Computed values

formula & symmetry & system & measured & method & remark & result \\
\hline
Rb5AsSe4 & P21 & - & - & HSE06+D3 & - & formation energy -1.05 eV/atom \\
ScRhZrRuTe2 & P21/m & - & - & r²SCAN & - & bulk modulus 132 GPa \\
Li2ZnSe2 & Pmn21 & - & - & derived from HSE06, and from the study of doping limits (r²SCAN+rVV10, against HSE06's band edges) & - & span between the two doping limits 1.58 eV \\
cubic barium zirconate & - & - & - & an optimally tuned hybrid (PBE-based) & - & tuned share of exact exchange at short range 24.8 %; spread of the Wannier function that it's tuned on 1.78 Å² \\
P1 S4 Sm1 & I4$_1$/acd, no. 142 & - & - & r²SCAN & 4f moments left out & net magnetic moment 0.00 μB/atom \\
Mg2NiW2TeO12 & P2/c & (010) surface & - & r²SCAN & - & ionization energy 6.61 eV \\
Cu3 Hf2 Pt2 Sc3 Sn5 & C2, no. 5 & - & - & r²SCAN & - & net magnetic moment 0.00 μB/atom \\
Ca1 Co2 Ru2 Si4 Sr1 Y2 & P222$_1$, no. 17 & - & - & r²SCAN & - & mean surface energy of the equilibrium shape 0.73 J/m²; share of the equilibrium shape on its main form of face 64 %; flatness of the equilibrium shape 3.86; elongation of the equilibrium shape 1.01; formation energy of a 5 nm particle -0.495 eV per atom \\
Cd8 Mg7 Sn1 Te32 Zn16 & P1, no. 1 & - & - & HSEsol & - & formation energy -0.63 eV/atom \\
B16 W1 Zr7 & P6/mmm, no. 191 & - & - & LDA & - & shear modulus 238 GPa; Young's modulus 553 GPa \\
Be2GeSiP4 & I-4 & - & - & G0W0 with spin-orbit coupling & - & calculated band gap 1.78 eV \\
Cs3TaS4 & Pnma & - & - & r²SCAN+rVV10 & - & net magnetic moment 0.00 μB/atom \\
Ga1 Zr3 & Pmma, no. 51 & - & - & r²SCAN & - & bulk modulus 102 GPa \\
Ba3Pu2O7 & Cmc21 & - & - & r²SCAN+rVV10 & - & largest atomic moment 3.55 μB; magnetisation 0.00 T; lead of parallel spins over the best other order -3 meV per magnetic atom \\
Li17 N17 Zr9 & R3m, no. 160 & neutral N monovacancy, N-rich chemical potentials & - & r²SCAN & - & formation energy 3.66 eV \\
Ge10 Rh4 Y5 (1 1 0) surface & P4/mbm, no. 127 & alternate slab termination & - & r²SCAN & - & surface energy 1.37 J/m2 \\
CsKAgNbS4 & C2/c & gap: HSE06, wavelength: 589, thickness: 500 & - & an independent-particle absorption spectrum (r²SCAN, shifted to HSE06's gap) & - & calculated height of the onset of absorption above the band gap 0.09 eV; refractive index at 589 nm 2.29; birefringence at 589 nm 0.140 \\
N1 O39 Pb8 Tc1 Ti15 & Pm, no. 6 & - & - & r²SCANh & - & net magnetic moment 0.00 μB/atom \\
Ca1 Ga2 Mg1 & I$\bar{4}$2d, no. 122 & - & - & r²SCAN+rVV10 & - & formation energy -0.04 eV/atom \\
Na6Li2MnO6 & R-3 & - & - & r²SCAN & - & net magnetic moment 0.20 μB/atom \\
Al1 Cu2 Sr2 & Immm, no. 71 & - & - & r²SCAN & - & bulk modulus 36 GPa \\
Ca1 La2 O6 Sn1 & R$\bar{3}$, no. 148 & - & - & HSE06 & - & calculated least direct gap 6.16 eV; density 6.10 g/cm³; energy above competing phases 33 meV/atom \\
Dy2 O7 Pd2 & Fd$\bar{3}$m, no. 227 & - & - & r²SCAN & - & shear modulus 103 GPa; Young's modulus 264 GPa \\
Zr3As & P42/n & - & - & r²SCAN & - & shear modulus 63 GPa; Young's modulus 161 GPa \\
LiAg3Ta4O12 & R3c & - & - & r²SCAN & - & formation energy -2.39 eV/atom \\
Ag1 La8 Mg3 Si8 & P4/m, no. 83 & - & - & r²SCAN & - & calculated band gap 0.00 eV \\
Mn1 O6 Sr2 Ti1 & P4/mbm, no. 127 & - & - & r²SCAN & - & volume 11.4 Å³/atom \\
As4 Sc3 Ti1 (11$\bar{2}$0) surface & R$\bar{3}$m, no. 166 & - & - & r²SCAN & on (11−20), with the saddle 0.04 eV below the gas & barrier to splitting gaseous H2 in r2SCAN 0 eV \\
Ge1 Se3 Si1 (1 0 0) surface & C2/m, no. 12 & - & - & r²SCAN+D4 & - & surface energy 0.24 J/m2 \\
GeS$_2$ (germanium disulfide) & P2$_1$/m, no. 11 & - & GeS2 (phase not stated): band gap 3.4 eV & HSE06 & - & calculated band gap 0.73 eV \\
La3Lu2Al3O12 & Ia-3d & - & - & r²SCAN & - & density 6.43 g/cm³; energy above competing phases 33 meV/atom; cohesive energy 6.91 eV/atom \\
Hf3Te2 & I4/mmm & no spin & - & r²SCAN+rVV10 & - & calculated band gap 0.00 eV \\